| compound | symmetry | theory | length of lattice vector a [Å] | cell length c [Å] | density [g/cc] | mean nearest-neighbour (NN) spacing [Å] | min. Al–1NN distance [Å] | distance from Al to its farthest first-shell neighbor [Å] |
|---|---|---|---|---|---|---|---|---|
| GaScAl2O6 | R3, No. 146 | PBEsol | 4.979 | 13.24 | 4.637 | 1.899 | 1.866 | 1.983 |